{"compound": "Ba2OBr2", "space_group": "No. 72", "system": "in the unit cell of Ba2OI2", "method": "LDA", "softest optical mode frequency at q = 0 (negative if unstable) [cm-1]": 35.11}
{"compound": "Zn4PdPtLi2", "space_group": "No. 166", "method": "MACE-MPA-0 (machine-learned potential)", "softest optical mode frequency at q = 0 (negative if unstable) [cm-1]": 60.12}
{"compound": "GaTlP2", "space_group": "No. 160", "method": "PBE+D4", "softest optical mode frequency at q = 0 (negative if unstable) [cm-1]": 45.86}
{"compound": "Al2CuAg", "space_group": "No. 8", "method": "GGA-PBE", "softest optical mode frequency at q = 0 (negative if unstable) [cm-1]": 97.44}
{"compound": "PbSiP2", "space_group": "P3m1", "method": "PBE+D3(BJ)", "softest optical mode frequency at q = 0 (negative if unstable) [cm-1]": 56.78}
{"compound": "zinc-blende indium monophosphide", "space_group": "No. 216", "system": "-4.5% biaxial strain in (001), no Poisson relaxation", "method": "GGA-PBE", "softest optical mode frequency at q = 0 (negative if unstable) [cm-1]": 316.2}
{"compound": "α-LiFeO2-type lithium indate", "system": "+1.2% biaxial strain parallel to (100)", "method": "GGA-PBEsol", "softest optical mode frequency at q = 0 (negative if unstable) [cm-1]": 132.7, "ε_∞ (isotropic average)": 4.414, "direction-averaged n(0)": 2.101}
{"compound": "Y2O2Te (yttrium oxytelluride)", "space_group": "No. 139", "method": "GGA-PBEsol", "softest optical mode frequency at q = 0 (negative if unstable) [cm-1]": 72.32, "ε_∞ (isotropic average)": 7.365, "direction-averaged n(0)": 2.714, "optical anisotropy Δn (n_e − n_o)": -0.411}
{"compound": "Ni9In3C", "space_group": "P4/mmm", "method": "MACE-MPA-0 (machine-learned potential)", "softest optical mode frequency at q = 0 (negative if unstable) [cm-1]": 78.33}
{"compound": "cubic CsPbF3", "space_group": "Pm-3m", "system": "+1% uniaxial strain along [001], other dimensions held", "method": "CHGNet 0.3.0+D3(BJ) (machine-learned potential)", "softest optical mode frequency at q = 0 (negative if unstable) [cm-1]": -31.90}
{"compound": "Hf2CSi", "space_group": "No. 166", "method": "GGA-PBE", "softest optical mode frequency at q = 0 (negative if unstable) [cm-1]": 112.8}
{"compound": "Cu2ClBr", "space_group": "No. 38", "method": "GFN1-xTB (tight binding)", "remark": "doubtful: it relaxed to a cell whose proportions differ from the given one's by over 8%", "softest optical mode frequency at q = 0 (negative if unstable) [cm-1]": 46.25}
{"compound": "In2TeS", "space_group": "No. 166", "method": "PET-OMat-S (machine-learned potential)", "softest optical mode frequency at q = 0 (negative if unstable) [cm-1]": 15.57}
{"compound": "HfZrO4", "space_group": "No. 123", "method": "GGA-PBEsol", "softest optical mode frequency at q = 0 (negative if unstable) [cm-1]": -212.8}
{"compound": "CaC2 (calcium dicarbide)", "space_group": "No. 139", "method": "r²SCAN", "softest optical mode frequency at q = 0 (negative if unstable) [cm-1]": 232.3}
{"compound": "NbTi2ZrSi8", "space_group": "No. 6", "method": "PET-OMAD-S (machine-learned potential)", "softest optical mode frequency at q = 0 (negative if unstable) [cm-1]": 141.7}
{"compound": "NbLi3S4", "space_group": "No. 215", "system": "+1.5% biaxial strain parallel to (001)", "method": "PET-OMat-S (machine-learned potential)", "softest optical mode frequency at q = 0 (negative if unstable) [cm-1]": 91.06}
{"compound": "Ni6PdIrSi8", "space_group": "No. 6", "method": "MACE-MPA-0 (machine-learned potential)", "softest optical mode frequency at q = 0 (negative if unstable) [cm-1]": 80.31}
{"compound": "HgSr3", "space_group": "No. 225", "system": "in the unit cell of Sr3In", "method": "PW91", "softest optical mode frequency at q = 0 (negative if unstable) [cm-1]": 21.50}
{"compound": "Fe2CoSi", "space_group": "P4/mmm", "method": "PET-OMat-S (machine-learned potential)", "softest optical mode frequency at q = 0 (negative if unstable) [cm-1]": 165.2}
{"compound": "GaCu2ScO4", "space_group": "No. 164", "system": "in the unit cell of ScCu2InO4", "method": "GGA-PBE", "softest optical mode frequency at q = 0 (negative if unstable) [cm-1]": 56.21}
{"compound": "Cd2Si2S3Te3", "space_group": "No. 12", "method": "LDA", "softest optical mode frequency at q = 0 (negative if unstable) [cm-1]": -147.1}
{"compound": "MoAsBr", "space_group": "No. 160", "system": "at 2 GPa", "method": "PET-MAD-S 1.6+D3(BJ) (machine-learned potential)", "softest optical mode frequency at q = 0 (negative if unstable) [cm-1]": 148.0}
{"compound": "TiSiO4 (titanium orthosilicate)", "space_group": "No. 216", "system": "at 3 GPa", "method": "GGA-PBEsol", "softest optical mode frequency at q = 0 (negative if unstable) [cm-1]": -95.51, "ε_∞ (isotropic average)": 2.582, "direction-averaged n(0)": 1.607, "optical anisotropy Δn (n_e − n_o)": 0.000}
{"compound": "Sn3Ag12Sb", "space_group": "No. 25", "method": "PET-OMat-S (machine-learned potential)", "softest optical mode frequency at q = 0 (negative if unstable) [cm-1]": 23.61}
{"compound": "C15 LaNi2", "space_group": "Fd-3m", "system": "+1% biaxial strain in the (111) plane", "method": "GGA-PBE", "softest optical mode frequency at q = 0 (negative if unstable) [cm-1]": 93.61}
{"compound": "Zn2Na2CSe", "space_group": "No. 99", "method": "PET-OMat-S (machine-learned potential)", "softest optical mode frequency at q = 0 (negative if unstable) [cm-1]": 47.59}
{"compound": "ZnCdF4", "space_group": "No. 65", "system": "at 3 GPa", "method": "PBEsol+D3", "softest optical mode frequency at q = 0 (negative if unstable) [cm-1]": -83.06}
{"compound": "1T-HfSe2", "space_group": "P-3m1", "system": "+1.5% biaxial strain in the (0001) plane", "method": "LDA", "softest optical mode frequency at q = 0 (negative if unstable) [cm-1]": 97.67}
{"compound": "SbBN2", "space_group": "No. 164", "method": "LDA", "softest optical mode frequency at q = 0 (negative if unstable) [cm-1]": 18.58}
{"compound": "Al3GaSb2As2", "space_group": "No. 6", "system": "+2% uniaxial deformation along [010], cell otherwise fixed", "method": "r²SCAN", "softest optical mode frequency at q = 0 (negative if unstable) [cm-1]": 57.60}
{"compound": "Zr2N2S", "space_group": "P63/mmc", "system": "+2.25% shear strain between [1-100] and [11-20]", "method": "LDA", "softest optical mode frequency at q = 0 (negative if unstable) [cm-1]": 74.09, "ε_∞ (isotropic average)": 9.822, "direction-averaged n(0)": 3.134}